Simulation summary

Within r²SCAN, rhombohedral Ga3Al4P7 [R3m] (R3m ordering, 14% unlike pairs) is found to have a relative energy vs. the R3m ordering with 43% heteroatomic pairs of -1.559 meV/atom. Within LDA, Al7P4As3 [R3m] (R3m order with 29% unlike pairs) (remark: doubtful: it includes the strain energy of another functional's geometry) is found to have a relative energy vs. the R3m ordering with 43% heteroatomic pairs of 0.077 meV/atom. rhombohedral In2Ga2AlAs5 [R3m] (R3m ordering, 21% unlike pairs) was studied in MACE-MPA-0 (machine-learned potential), where its relative energy vs. the R3m ordering with 43% heteroatomic pairs equals 0.159 meV/atom.